[DFT-PBE] ordered Na0.5Li0.5Ta0.5Nb0.5O3 [R3, #146]: hole mass (harmonic mean over directions) = 2.946 m_e, energy of mixing from Li2TaNbO6 and Na2TaNbO6 in the R3 structure = 16.58 meV/atom
[PBE+D3] ordered Al0.625In0.375P0.25As0.25Sb0.5 [Cm, #8]: hole mass (harmonic mean over directions) = 0.167 m_e, energy of mixing from In4PAsSb2 and Al4PAsSb2 in the Pm structure = 24.59 meV/atom